{"compound": "surface reaction Si2H6* → SiH3SiH2* + H* over Ru(0001) in the presence of 2.5 adsorbed acac groups per nm²", "system": "1.59 nm² cell, acac: acetylacetonate", "method": "harmonic transition-state theory on RPBE//rev-vdW-DF2", "remark": "an adsorbate has partly split; an adsorbed state may be short-lived; it may split as it lands", "200 °C forward rate constant, log10(k/s⁻¹)": 13.0, "300 °C forward rate constant, log10(k/s⁻¹)": 13.1, "400 °C forward rate constant, log10(k/s⁻¹)": 13.1}